r2SCAN+rVV10 gives rhombohedral ScY3Sr3Te8 in No. 166 an elastic constant (C11) of 79.7 GPa, an elastic constant (C12) of 22.3 GPa, an elastic constant (C13) of 32.0 GPa, an elastic constant (C33) of 66.6 GPa, an elastic constant (C44) of 36.7 GPa and an elastic constant (C14) of -15.4 GPa. r2SCAN predicts that Rb2Sn(PO4)2 in P-3 has an elastic constant (C15) of 0.5 GPa. r2SCAN predicts that monoclinic RuYO4 in No. 14 (remark: elastically unstable) has an elastic constant (C46) of 1.9 GPa. r2SCAN+U gives triclinic Mo16GdO44 in No. 1 an elastic constant (C24) of -3.5 GPa, an elastic constant (C25) of 0.0 GPa, an elastic constant (C26) of 2.1 GPa, an elastic constant (C34) of -0.7 GPa, an elastic constant (C35) of 1.4 GPa and an elastic constant (C36) of 2.3 GPa. r2SCAN gives orthorhombic VAg5S4Cl2 in No. 38 an elastic constant (C44) of 13.9 GPa, an elastic constant (C55) of 6.9 GPa and an elastic constant (C66) of 3.0 GPa. r2SCAN predicts that monoclinic Au3Ba4 in No. 12 has an elastic constant (C44) of 10.0 GPa, an elastic constant (C55) of 9.5 GPa, an elastic constant (C66) of 7.4 GPa, an elastic constant (C15) of -2.9 GPa, an elastic constant (C25) of 1.0 GPa and an elastic constant (C35) of 1.1 GPa. r2SCAN+rVV10 predicts that Cs4SnGeS6 in Cm has an elastic constant (C46) of -0.2 GPa. r2SCAN+rVV10 gives CH6N6O5 in P-1 an elastic constant (C45) of -1.1 GPa, an elastic constant (C46) of -0.2 GPa and an elastic constant (C56) of -1.3 GPa. r2SCAN gives orthorhombic Co3ErSi2 in No. 74 an elastic constant (C11) of 359 GPa, an elastic constant (C12) of 121 GPa, an elastic constant (C13) of 129 GPa, an elastic constant (C22) of 332 GPa, an elastic constant (C23) of 80.7 GPa and an elastic constant (C33) of 344 GPa. r2SCAN predicts that orthorhombic SnZrMg14 in No. 38 has an elastic constant (C44) of 16.3 GPa, an elastic constant (C55) of 19.4 GPa and an elastic constant (C66) of 14.5 GPa. r2SCAN predicts that orthorhombic Ga2Rh3Ni3 in No. 47 has an elastic constant (C44) of 126 GPa, an elastic constant (C55) of 136 GPa and an elastic constant (C66) of 23.5 GPa. r2SCAN+rVV10 gives chalcopyrite zinc tin arsenide an elastic constant (C11) of 95.4 GPa, an elastic constant (C12) of 49.5 GPa, an elastic constant (C13) of 49.0 GPa, an elastic constant (C33) of 97.6 GPa, an elastic constant (C44) of 47.1 GPa and an elastic constant (C66) of 47.2 GPa. r2SCAN gives CsIn3O5 in Pnma an elastic constant (C11) of 109 GPa, an elastic constant (C12) of 51.6 GPa, an elastic constant (C13) of 68.1 GPa, an elastic constant (C22) of 204 GPa, an elastic constant (C23) of 66.0 GPa and an elastic constant (C33) of 131 GPa. r2SCAN predicts that Sr3Ga4 in Immm has an elastic constant (C44) of 25.9 GPa, an elastic constant (C55) of 24.4 GPa and an elastic constant (C66) of 28.4 GPa. r2SCAN gives Ti3NbSb in P-1 an elastic constant (C11) of 193 GPa, an elastic constant (C12) of 84.1 GPa, an elastic constant (C13) of 80.6 GPa, an elastic constant (C22) of 221 GPa, an elastic constant (C23) of 76.8 GPa and an elastic constant (C33) of 227 GPa. r2SCAN predicts that monoclinic Zn3Pd2Hf2 in No. 12 has an elastic constant (C11) of 210 GPa, an elastic constant (C12) of 110 GPa, an elastic constant (C13) of 107 GPa, an elastic constant (C22) of 231 GPa, an elastic constant (C23) of 101 GPa and an elastic constant (C33) of 209 GPa. r2SCAN gives monoclinic VUCsO6 in No. 14 an elastic constant (C44) of 40.0 GPa, an elastic constant (C55) of 16.5 GPa, an elastic constant (C66) of 15.7 GPa, an elastic constant (C15) of -3.1 GPa, an elastic constant (C25) of -10.7 GPa and an elastic constant (C35) of -19.2 GPa. r2SCAN predicts that monoclinic Sc4YS4 in No. 12 has an elastic constant (C46) of -13.6 GPa. r2SCAN predicts that orthorhombic Cu3Er2KSe5 in No. 63 has an elastic constant (C44) of 26.4 GPa, an elastic constant (C55) of 27.7 GPa and an elastic constant (C66) of 31.5 GPa. r2SCAN predicts that orthorhombic LiZn(CO3)(OH) in No. 31 has an elastic constant (C44) of 23.8 GPa, an elastic constant (C55) of 5.6 GPa and an elastic constant (C66) of 7.6 GPa. r2SCAN gives triclinic KNa2P3O6N3H3·2H2O in No. 2 an elastic constant (C45) of -0.8 GPa, an elastic constant (C46) of -0.9 GPa and an elastic constant (C56) of -5.3 GPa. r2SCAN gives monoclinic Fe3CaN3 in No. 11 an elastic constant (C44) of 73.9 GPa, an elastic constant (C55) of 63.7 GPa, an elastic constant (C66) of 84.0 GPa, an elastic constant (C15) of 3.5 GPa, an elastic constant (C25) of 1.8 GPa and an elastic constant (C35) of 13.2 GPa. r2SCAN gives monoclinic ScAgCaSe3 in No. 11 an elastic constant (C46) of 1.0 GPa. r2SCAN gives Mg4Cu2Ga5 in P2/m an elastic constant (C46) of 2.2 GPa. r2SCAN predicts that orthorhombic Ga2PdMgCa in No. 44 has an elastic constant (C11) of 77.3 GPa, an elastic constant (C12) of 53.9 GPa, an elastic constant (C13) of 61.3 GPa, an elastic constant (C22) of 81.0 GPa, an elastic constant (C23) of 58.3 GPa and an elastic constant (C33) of 95.9 GPa. r2SCAN+U gives orthorhombic InMn2O5 in No. 63 an elastic constant (C44) of 88.0 GPa, an elastic constant (C55) of 60.7 GPa and an elastic constant (C66) of 34.5 GPa. r2SCAN predicts that monoclinic iron arsenic sulfide (FeAsS) in No. 14 has an elastic constant (C11) of 335 GPa, an elastic constant (C12) of 55.1 GPa, an elastic constant (C13) of 62.0 GPa, an elastic constant (C22) of 377 GPa, an elastic constant (C23) of 44.6 GPa and an elastic constant (C33) of 339 GPa. r2SCAN predicts that trigonal Ga6Ta10N in No. 162 has an elastic constant (C11) of 380 GPa, an elastic constant (C12) of 144 GPa, an elastic constant (C13) of 107 GPa, an elastic constant (C33) of 401 GPa, an elastic constant (C44) of 113 GPa and an elastic constant (C15) of 16.6 GPa. r2SCAN predicts that SrP2TeO8 in P21/c has an elastic constant (C11) of 142 GPa, an elastic constant (C12) of 30.0 GPa, an elastic constant (C13) of 52.3 GPa, an elastic constant (C22) of 109 GPa, an elastic constant (C23) of 40.4 GPa and an elastic constant (C33) of 122 GPa. r2SCAN gives CaYPd in C2/m an elastic constant (C11) of 86.5 GPa, an elastic constant (C12) of 35.3 GPa, an elastic constant (C13) of 31.1 GPa, an elastic constant (C22) of 86.7 GPa, an elastic constant (C23) of 33.2 GPa and an elastic constant (C33) of 67.1 GPa. r2SCAN predicts that Ag5PS4Cl2 in Amm2 has an elastic constant (C44) of 11.8 GPa, an elastic constant (C55) of 10.8 GPa and an elastic constant (C66) of 3.3 GPa. r2SCAN gives triclinic TiAgF6 in No. 2 an elastic constant (C24) of -11.3 GPa, an elastic constant (C25) of -9.5 GPa, an elastic constant (C26) of 1.6 GPa, an elastic constant (C34) of 9.2 GPa, an elastic constant (C35) of 5.7 GPa and an elastic constant (C36) of 2.1 GPa.